According to AM05, Ti2NbN3 [Immm] has a V/N of 10 Å³/atom.
At the DFT (PBEsol) level, hcp metallic rhodium shows a density of states within about 0.2 eV of the Fermi energy of 1.595 states/eV per atom.